Simulation summary

- WIr, film with its surfaces parallel to the (110) planes, thickness ≈ 8 Å, Rh substituted for the outermost Ir: HSE06 electron work function 4.19 eV
- CaPtAl₂, film with its surfaces parallel to the (112̄0) planes, ~9 Å thick, indexed on the ordered crystal's axes, outermost Al replaced by Ga: HSE06 electron work function 3.87 eV
- Ta3Al, (010) film, about 10 Å thick (on the ordered crystal's own axes), with In for the outermost Al: PBEsol electron work function 4.69 eV
- Au₃In₅Sb (100) surface (Imm2), slab thickness = 9.3 Å: r2SCAN electron work function 4.38 eV
- AgGe₂As₃ (010) surface (Cc), slab thickness = 6.1 Å: HSE06 electron work function 5.03 eV
- Cu₅Si (pentacopper silicide) (P6̄2m), (101̄0) surface plane, slab thickness = 15.2 Å: HSE12s (remark: doubtful) electron work function 4.12 eV
- MgHfSb (P4/nmm), (001) surface, 22.0 Å film: HSE06 electron work function 3.90 eV
- HfZr₂Se₃Te₃ (Cm), two-dimensional crystal, 2L: LDA electron work function 5.24 eV
- D022 niobium trialuminide (100) surface, slab thickness = 7.6 Å: vdW-DF-cx electron work function 4.13 eV
- LaYNi2Ge4 (Amm2), (110) surface, 4.4 Å film: r2SCAN electron work function 3.75 eV
- NbMo₃S₄Se₄ (Cm), two-dimensional crystal, 2L: r2SCAN+D3(BJ) electron work function 5.76 eV
- TlFeSe2 (C2/m), (100) surface, 10.3 Å film: optB88-vdW (remark: not the ground state; doubtful) electron work function 4.05 eV